With rev-vdW-DF2, we obtain for the reaction MoO(Cp)* → Mo(Cp)* + O* on Mo(110) (remark: the barrier may be too low, as DFT didn't follow the whole path) a d_TS(Mo-O), breaking bond of 2.70 Å, a magnitude of the TS imaginary frequency with the slab atoms held fixed of 51 1/cm, a transition-state net Bader charge of the adsorbate of -1.98 e and a zero-point energy contribution to the forward activation barrier of -0.03 eV.